Within DFT (PBE), TiMnO4 (#65) is found to have a formation energy from the elements of -2.34 eV/atom. Within TPSS, SnWS5 (#107) (remark: doubtful: it includes the strain energy of another functional's geometry) is found to have a formation energy from the elements of -0.04 eV/atom. lithium aluminum telluride (#160) was studied in MACE-MPA-0 (machine-learned potential), where its formation energy from the elements equals -0.64 eV/atom. Within DFT (PBEsol), beta-gallium(III) oxide (#12) is found to have a formation energy from the elements of -1.97 eV/atom. In experiments on it, the formation enthalpy is -1089.1 kJ/mol (β, monoclinic). Within MACE-MPA-0 (machine-learned potential), NaBiTi2O6 (P4mm) (remark: doubtful: it relaxed to a cell whose proportions differ from the given one's by over 8%) is found to have a formation energy from the elements of -2.58 eV/atom. MgCd3S2Se2 (P3m1) was studied in DFT (PBEsol), where its formation energy from the elements equals -0.76 eV/atom. TlGaSeTe (#187) was studied in PBE+D3(BJ), where its formation energy from the elements equals -0.22 eV/atom. Cu4GeSiO8 (I-4) was studied in r2SCAN meta-GGA (remark: doubtful: it includes the strain energy of another functional's geometry), where its formation energy from the elements equals -1.28 eV/atom. Within PW91, Au3In2Sn (#12) (remark: doubtful: it includes the strain energy of another functional's geometry) is found to have a formation energy from the elements of -0.07 eV/atom. zinc oxide was studied in r2SCAN meta-GGA, where its formation energy from the elements equals -1.63 eV/atom. Experiment gives ZnO (P63mc) a formation enthalpy of -348.28 kJ/mol (298.15 K). Within r2SCAN meta-GGA, Re3Mn3In2C2 (#99) (remark: not the ground state; doubtful: it includes the strain energy of another functional's geometry) is found to have a formation energy from the elements of 0.18 eV/atom. Ni2NF (P-4m2) was studied in DFT (PBEsol) (remark: doubtful), where its formation energy from the elements equals -0.47 eV/atom. Cs2Sn2Cl3I3 (#115) was studied in DFT-LDA (remark: doubtful: it includes the strain energy of another functional's geometry), where its formation energy from the elements equals -1.33 eV/atom. Within MACE-MPA-0+D3(BJ) (machine-learned potential), WMoSe2Te2 (#187) is found to have a formation energy from the elements of -0.40 eV/atom. Within DFT (PBEsol), Nb6AlSiC4 (#187) is found to have a formation energy from the elements of -0.64 eV/atom. Within PBE+U, SrScFeO4 (P212121) is found to have a formation energy from the elements of -2.83 eV/atom. Within r2SCAN meta-GGA, ordered Zr0.4Ti0.6N (#139) is found to have a formation energy from the elements of -1.91 eV/atom. Mg2SiO4 (I4/mmm) was studied in RPBE (remark: doubtful: it includes the strain energy of another functional's geometry), where its formation energy from the elements equals -2.27 eV/atom. When Mg2SiO4 (forsterite, Pnma) is measured, the formation enthalpy is -520.4 kcal/mol (298 K). Within PET-OMat-S (machine-learned potential), IrPd7Ge2Si6 (Pm) is found to have a formation energy from the elements of -0.52 eV/atom. aluminum arsenide was studied in DFT (PBE), where its formation energy from the elements equals -0.50 eV/atom. In experiments on AlAs (F-43m), the formation enthalpy is -120 kJ/mol. MnCoNi6 (P4/mmm) was studied in DFT (PBEsol), where its formation energy from the elements equals -0.03 eV/atom. Sn6SSe3Te2 (C2/m) was studied in DFT-LDA, where its formation energy from the elements equals -0.33 eV/atom. Within SevenNet-l3i5 (machine-learned potential), CoCu (#8) is found to have a formation energy from the elements of 0.08 eV/atom. Within PET-OMat-S (machine-learned potential), ZrSn3Se8 (P-3m1) (remark: doubtful: it includes the strain energy of another functional's geometry) is found to have a formation energy from the elements of -0.58 eV/atom.